{"formula": "amorphous In-Zn-O with In:Zn = 1:3", "case": "Zn atom (bonded to 4 O; 2.75 Å from the defect) at interstitial H (charge +1; as a hydroxyl; nearest metals Zn at 2.3 Å, In at 2.7 Å, Zn at 2.7 Å, Zn at 2.8 Å and In at 2.8 Å)", "xc": "LAK on r2SCAN geometries", "remark": "such values missed their lab check; a learned potential made the glass", "⁶⁷Zn C_Q [MHz]": 19.0}
{"formula": "amorphous phase of In-Ga-Zn-O with 3:1:2 cation stoichiometry", "case": "Zn atom (bonded to 4 O at 1.94 to 2.10 Å), defect-free, quenched sample 7", "xc": "HSE06 on r2SCAN geometries", "remark": "such values missed their lab check; a learned potential made the glass", "⁶⁷Zn C_Q [MHz]": 17.6}
{"formula": "amorphous InGaZnO4", "case": "Zn atom (bonded to 5 O at 1.93 to 2.38 Å), defect-free, quenched sample 7", "xc": "LAK on r2SCAN geometries", "remark": "such values missed their lab check; a learned potential made the glass", "⁶⁷Zn C_Q [MHz]": 22.0}
{"formula": "amorphous phase of In-Ga-Zn-O with 1:3:6 cation stoichiometry", "case": "Zn atom (bonded to 4 O; to 5 O without the defect; 2.44 Å from the defect) at interstitial H (charge -1; as a hydroxyl; nearest metals Zn at 2.3 Å, Zn at 2.4 Å, Ga at 2.4 Å, Zn at 2.7 Å and Zn at 2.9 Å)", "xc": "r²SCAN", "remark": "such values missed their lab check; a learned potential made the glass; metals trap two of the electrons, and in HSE06 such forms are almost never as stable as charge +1", "⁶⁷Zn C_Q [MHz]": -21.0, "η (EFG)": 0.77}
{"formula": "amorphous Ga-Zn oxide (Ga:Zn = 1:5)", "case": "Zn atom (bonded to 4 O at 1.90 to 2.01 Å) (the lower in coupling of 2 such), defect-free, quenched sample 2", "xc": "LAK on r2SCAN geometries", "remark": "such values missed their lab check; a learned potential made the glass", "⁶⁷Zn C_Q [MHz]": -17.3}
{"formula": "amorphous In-Zn-O with In:Zn = 1:5", "case": "Zn atom (bonded to 4 O at 1.94 to 2.06 Å) (the higher in coupling of 2 such), defect-free, quenched sample 2", "xc": "HSE06 on r2SCAN geometries", "remark": "such values missed their lab check; a learned potential made the glass", "⁶⁷Zn C_Q [MHz]": 19.8}
{"formula": "amorphous phase of In-Ga-Zn-O with 1:1:2 cation stoichiometry", "case": "Zn atom (bonded to 5 O at 2.01 to 2.18 Å), defect-free, quenched sample 6", "xc": "r2SCAN with semicore states", "remark": "such values missed their lab check; a learned potential made the glass", "⁶⁷Zn C_Q [MHz]": -10.8}
{"formula": "amorphous phase of In-Ga-Zn-O with 4:1:1 cation stoichiometry", "case": "Zn atom (bonded to 4 O; 2.71 Å from the defect) at interstitial H (charge +1; as a hydroxyl; nearest metals In at 2.4 Å, In at 2.6 Å, In at 2.7 Å, Zn at 2.7 Å and In at 3.1 Å)", "xc": "HSE06 on r2SCAN geometries", "remark": "such values missed their lab check; a learned potential made the glass", "⁶⁷Zn C_Q [MHz]": -15.7}
{"formula": "amorphous In-Ga-Zn oxide (In:Ga:Zn = 2:1:1)", "case": "Zn atom (with a share of the trapped electrons; neighbours O at 2.02, 2.10 and 2.18 Å; nearest metal Zn at 2.57 Å; 1.58 Å from the defect) at an O vacancy (charge 0; the missing O was bonded to 2 In and 2 Zn; nearest metals Zn at 1.6 Å, Zn at 1.9 Å, In at 2.1 Å, In at 2.5 Å and Ga at 3.4 Å)", "xc": "LAK on r2SCAN geometries", "remark": "such values missed their lab check; a learned potential made the glass", "⁶⁷Zn C_Q [MHz]": -15.8, "η (EFG)": 0.26}
{"formula": "amorphous phase of In-Ga-Zn-O with 1:3:2 cation stoichiometry", "case": "Zn atom (bonded to 4 O; 2.45 Å from the defect) at interstitial H (charge +1; as a hydroxyl; nearest metals Zn at 2.4 Å, Zn at 2.5 Å, In at 2.6 Å, Ga at 2.6 Å and In at 2.7 Å)", "xc": "r²SCAN", "remark": "such values missed their lab check; a learned potential made the glass", "⁶⁷Zn C_Q [MHz]": 27.9, "η (EFG)": 0.19}
{"formula": "amorphous phase of In-Ga-Zn-O with 1:1:4 cation stoichiometry", "case": "Zn atom (bonded to 4 O; to 5 O without the defect; 3.92 Å from the defect) at interstitial H (charge +1; as a hydroxyl; nearest metals Zn at 2.5 Å, Zn at 2.5 Å, In at 2.6 Å, Zn at 2.7 Å and In at 2.7 Å)", "xc": "HSE06 on r2SCAN geometries", "remark": "such values missed their lab check; a learned potential made the glass; includes a lasting rearrangement of the glass", "⁶⁷Zn C_Q [MHz]": 25.8}
{"formula": "amorphous Ga-Zn-O with Ga:Zn = 1:2", "case": "Zn atom (bonded to 4 O at 1.87 to 2.00 Å), defect-free, quenched sample 2", "xc": "HSE06 on r2SCAN geometries", "remark": "such values missed their lab check; a learned potential made the glass", "⁶⁷Zn C_Q [MHz]": -17.6}
{"formula": "amorphous Ga-Zn-O with Ga:Zn = 1:1", "case": "Zn atom (bonded to 4 O; 3.78 Å from the defect) at an O vacancy holding one H (charge -1; as H on metal; the missing O was bonded to 2 Ga and 2 Zn; nearest metals Ga at 1.3 Å, Zn at 1.8 Å, Zn at 2.1 Å, Zn at 3.2 Å and Zn at 3.4 Å)", "xc": "HSE06 on r2SCAN geometries", "remark": "such values missed their lab check; a learned potential made the glass; metals trap two of the electrons, and in HSE06 such forms are almost never as stable as charge +1", "⁶⁷Zn C_Q [MHz]": 17.3}
{"formula": "amorphous phase of In-Ga-Zn-O with 3:1:1 cation stoichiometry", "case": "Zn atom (bonded to 5 O at 1.98 to 2.11 Å), defect-free, quenched sample 2", "xc": "r2SCAN with semicore states", "remark": "such values missed their lab check; a learned potential made the glass", "⁶⁷Zn C_Q [MHz]": 17.6}